First-principles data

crystal  space group  system  theory  remark  result  observed
Co5Ru  Amm2  -  r²SCAN + spin-orbit coupling  -  local orbital moment on Ru for spin quantisation along the a axis 0.006 μB; μ_orb of Ru (spins ∥ b) 0.017 μB  -
FeAuO4  I41md  197Au Mössbauer spectrum  r2SCAN  -  nuclear quadrupole splitting of Au -0.33 mm/s; gold electric field gradient (V_zz) -2.78 ×10²¹ V/m²; EFG asymmetry parameter η at the Au site 0.89  -
WCrRuPt  Pmmm  -  r2SCAN  -  tungsten electric field gradient (V_zz) -2.78 ×10²¹ V/m²  -
PbTe2  Pa-3  -  r²SCAN + spin-orbit coupling  The undoped crystal's own electrons and holes change the coefficient by 10 μV/K or more up to 10¹⁹ per cm³ at 300 K, up to 10²⁰ at 600 K and up to 10²¹ at 900 K, and the second set's often at heavier doping and lower temperature too. Those values, of which some even have their sign reversed, hang on the gap, and on giving electrons and holes the same relaxation time. r2SCAN can close a real gap. HSE06 gives these bands no gap  S (undoped, 300 K) -8 μV K⁻¹  -
zabuyelite (Li2CO3)  C2/c  at 300 K  r2SCAN  -  a-axis lattice thermal conductivity 13 W m-1 K-1; phonon thermal conductivity along b 11 W m-1 K-1; lattice thermal conductivity along [001] 7.0 W m-1 K-1  thermal conductivity 1.463 W/(m K) (solid)
CaAlH5  P21/c  n-type conduction  r²SCAN + spin-orbit coupling  -  Seebeck coefficient α for a doping density of 1e+21/cm³ at 900 K -59 μV K⁻¹  -
Na3As(0001)/cubic CsPbBr3(100) interface  -  -  r²SCAN+rVV10 with HSE06 band edges  this method missed its lab check  VBO (Na3As relative to CsPbBr3) 0.27 eV; CBO (Na3As relative to CsPbBr3) 0.18 eV  -
PtAs2(100)/KNbO3(010) interface  -  -  r²SCAN+rVV10 with HSE06 band edges  this method missed its lab check  CBO (PtAs2 relative to KNbO3) 0.20 eV  -
BaFeRhO6  P312  -  r²SCAN+U  -  single-axis rms displacement u_rms (Ba, 0 K) 0.039 Å; single-axis rms displacement u_rms (Fe, 0 K) 0.038 Å; single-axis rms displacement u_rms (Rh, 0 K) 0.033 Å; single-axis rms displacement u_rms (O, 0 K) 0.059 Å  -
Sr2Rh3AuSn4  P-4m2  197Au Mössbauer parameters  r2SCAN  -  nuclear quadrupole splitting of Au 1.39 mm/s; gold electric field gradient (V_zz) 13.1 ×10²¹ V/m²; EFG asymmetry parameter η at the Au site 0.00  -
BaAu2GeSe2S2  C2  -  r²SCAN+rVV10  -  Au quadrupolar coupling magnitude 562 MHz; Au NQR frequency ν_NQR (highest line) 281 MHz; EFG asymmetry parameter η at the Ge site 0.27  -
Ba8Pt2AuIn  P2/m  197Au Mössbauer parameters  r2SCAN  -  nuclear quadrupole splitting of Au -1.61 mm/s; gold electric field gradient (V_zz) -14.0 ×10²¹ V/m²; EFG asymmetry parameter η at the Au site 0.70  -
K3TbBi2Te6  C2/m  -  HSE06  4f levels left out  calculated SOC-corrected band gap 1.53 eV; calculated direct gap E_g,dir with spin-orbit coupling included 1.71 eV  -
SrAuGa  Imm2  197Au Mössbauer parameters  r2SCAN  -  nuclear quadrupole splitting of Au 3.50 mm/s; gold electric field gradient (V_zz) 32.9 ×10²¹ V/m²; EFG asymmetry parameter η at the Au site 0.08  -
GeNbSe4  P21  -  r²SCAN+rVV10  -  V/N 23 Å³ per atom  -
ScCo5Ga7  Imm2  -  r²SCAN + spin-orbit coupling  -  anisotropy constant K 0.018 MJ/m³; magnetic anisotropy energy (MAE) 0.0039 meV per magnetic atom  -
CuAl3As2Se2  P-4m2  -  GW (G0W0 from r²SCAN)  -  calculated band-gap energy 2.3 eV  -
MgZn3O4  Pmn21  interstitial H, in the growth that favours it most  r²SCAN with HSE06 band edges  -  E_form (E_F at midgap) 0.59 eV  -
Cs2Li2US4  C2/m  -  r²SCAN+rVV10  -  occupied S 3p band centre relative to the VBM -2.63 eV  -
Zr3AuS  Cmcm  197Au Mössbauer parameters  r2SCAN  -  nuclear quadrupole splitting of Au -2.73 mm/s; gold electric field gradient (V_zz) -23.6 ×10²¹ V/m²; EFG asymmetry parameter η at the Au site 0.76  -
thortveitite-type Sc2Ge2O7  -  substitutional iron impurity at the scandium site (Fe_Sc), in the growth limit that most favours this defect  r²SCAN with HSE06 band edges  further charges may be stable; The perfect crystal gains by a distortion that a defect or a carrier set off in another calculation, so it is probably unstable at 0 K, and these numbers are for the undistorted form  E_form (E_F at midgap) 0.57 eV  -
AlSb  F-43m  -  revTPSS  -  a 6.174 Å  a = 6.13 Å (zincblende, 293 K)
Mg4Pt2AgAu  R-3m  197Au Mössbauer parameters  r2SCAN  -  nuclear quadrupole splitting of Au -0.01 mm/s; gold electric field gradient (V_zz) -0.116 ×10²¹ V/m²; EFG asymmetry parameter η at the Au site 0.00  -
K3Ce3InSe8  R-3m  -  r²SCAN+rVV10  -  potassium electric field gradient (V_zz) -1.38 ×10²¹ V/m²; EFG asymmetry parameter η at the K site 0.36; K quadrupolar coupling magnitude 2.01 MHz; K NQR frequency ν_NQR (highest line) 1.03 MHz; indium electric field gradient (V_zz) -0.33 ×10²¹ V/m²; EFG asymmetry parameter η at the In site 0.00  -